{"formula": "α-quartz SiO2(0001) with a geminal silanol surface concentration of 9.7 × 10¹⁴ cm⁻²", "case": "surface O atom (bonded to H and Si, and to Hf of the adsorbate; donating an H bond to O; 0.1 Å above the adsorbate-free surface's top heavy atom; one of 2 alike) beside intact adsorbed HfCl4, coverage 0.70 per nm²", "xc": "PBEsol ΔSCF on r²SCAN+rVV10 geometries", "remark": "its lab check passed, but had no case like this", "O 1s binding energy (referenced to the vacuum level of the adsorbate-free surface, calibrated to one measured line) [eV]": 538.86, "O 1s core-level shift with respect to the substrate line [eV]": 0.88}